Calculated properties

transition-state theory on HSE06-D3(BJ)//r2SCAN+rVV10 with a ωB97M-V cluster correction predicts that the etch step (*O)2SiF2 + CF2(g) → (*O)SiF2-CF2-*O (CF2 inserting into the Si-O back bond) on α-quartz SiO$_2$(0001) surface with 9.7 geminal OH groups per nm² (periodic slab with a lateral area of 1.44 nm²) (remark: r2SCAN+rVV10 missed its lab check on barriers; a higher saddle may lie on the way) has a log₁₀[r(1 Torr, 25 °C)/s⁻¹] for reaction from the gas phase (r per free site) of -18.6, a log₁₀[r(1 Torr, 250 °C)/s⁻¹] for reaction from the gas phase (r per free site) of -10.5, a log₁₀[r(1 Torr, 600 °C)/s⁻¹] for reaction from the gas phase (r per free site) of -6.1, a log10(k/s⁻¹) for barrier crossing from the adsorbed state at 25 °C of -14.3, a log10(k/s⁻¹) for barrier crossing from the adsorbed state at 250 °C of -3.6 and a log10(k/s⁻¹) for barrier crossing from the adsorbed state at 600 °C of 2.1.
transition-state theory on RPBE//r2SCAN+rVV10 predicts that the reaction GaCl3(g) + H* → GaCl2* + HCl(g) (exchange with a surface group; the two bonds swap partners) at a surface Si atom on Si(001)-(2×1)-H surface (2.36 nm² slab cell) (remark: not checked against measurements) has a log10 of the gas-surface reaction rate in s⁻¹ per free site at a reactant gas pressure of 1 Torr and 400 °C of -8.3, a log10 of the gas-surface reaction rate in s⁻¹ per free site at a reactant gas pressure of 1 Torr and 600 °C of -5.8, a log10 of the gas-surface reaction rate in s⁻¹ per free site at a reactant gas pressure of 1 Torr and 800 °C of -4.2 and a log10 of the gas-surface reaction rate in s⁻¹ per free site at a reactant gas pressure of 1 Torr and 1000 °C of -3.1.
transition-state theory on r2SCAN+rVV10 gives the reaction Ge-H* + WF6 → Ge-WF5* + HF (ligand exchange on a hydrogen-ended surface) on Ge(100)-(2×1) with H-Ge-Ge-H surface dimers (1.28 nm² slab cell) (remark: not checked against measurements) a log10 of the gas-surface reaction rate in s⁻¹ per free site at a reactant gas pressure of 1 Torr and 100 °C of -15.3, a log10 of the gas-surface reaction rate in s⁻¹ per free site at a reactant gas pressure of 1 Torr and 200 °C of -11.7, a log10 of the gas-surface reaction rate in s⁻¹ per free site at a reactant gas pressure of 1 Torr and 300 °C of -9.4, a log10 of the gas-surface reaction rate in s⁻¹ per free site at a reactant gas pressure of 1 Torr and 400 °C of -7.7, a log10(k/s⁻¹) from the adsorbed state at 100 °C of -8.9 and a log10(k/s⁻¹) from the adsorbed state at 200 °C of -4.5.
transition-state theory on HSE06-D3(BJ)//r2SCAN+rVV10 gives the etch step Cl2(g) → 2 Cl (together on the site's own Si), with the surface's Ge-Si (the named bond) and Si-Cl parted (the first reaction of Cl2 near the Si-Ge back bond of (*Ge)(*Si)SiCl2; once the site has reacted with 1 Cl2) on Si$_{0.5}$Ge$_{0.5}$(100)-(2×1), with one Cl on each dimer atom (lateral cell area of 1.22 nm²) (remark: r2SCAN+rVV10 missed its lab check on barriers; a higher saddle may lie on the way; another bond may react more easily; includes the strain of a crowded layer; one random arrangement of the alloy) a log10 of the rate of passing over the activation barrier in s⁻¹ per available site, gas reactant at 1 Torr, 25 °C of -9.7, a log10 of the rate of passing over the activation barrier in s⁻¹ per available site, gas reactant at 1 Torr, 250 °C of -4.5, a log10 of the rate of passing over the activation barrier in s⁻¹ per available site, gas reactant at 1 Torr, 600 °C of -1.6, a log10(k/s⁻¹) from the adsorbed state at 25 °C of -3.5 and a log10(k/s⁻¹) from the adsorbed state at 250 °C of 3.0.
transition-state theory on HSE06-D3(BJ)//r2SCAN+rVV10 with a CCSD(T) cluster correction gives the etch step (*Si)3CH + H2O(g) → (*Si)3C(OH) + H2(g) (H2O replacing H) on H-terminated 4H-SiC(000$\bar{1}$) (one H per surface C atom) (periodic slab with a lateral area of 0.98 nm²) (remark: r2SCAN+rVV10 missed its lab check on barriers; a lower path may exist; on the hexagonally stacked one of this polytype's two terraces) a log₁₀[r(1 Torr, 25 °C)/s⁻¹] for reaction from the gas phase (r per free site) of -74.8, a log₁₀[r(1 Torr, 250 °C)/s⁻¹] for reaction from the gas phase (r per free site) of -41.5, a log₁₀[r(1 Torr, 600 °C)/s⁻¹] for reaction from the gas phase (r per free site) of -23.5 and a log10(k/s⁻¹) for barrier crossing from the adsorbed state at 25 °C of -68.6.